DFT results

Task: estimate the GGA-PBEsol result for the (110) surface of TiNb2CN2 (I4/mmm) (8.7 Å film).
Answer: DOS near EF (about ±0.2 eV) 0.423 states/eV per atom

Q: What does AK13 give for Ba substituting for Sr (site 1 of 2) in alpha-SrSiO3 (C2/c) (1 in 6)?
A: The calculated maximum gap around the Fermi energy is 7.573 eV and the calculated ε(lowest unoccupied) − ε(highest occupied) is 7.573 eV.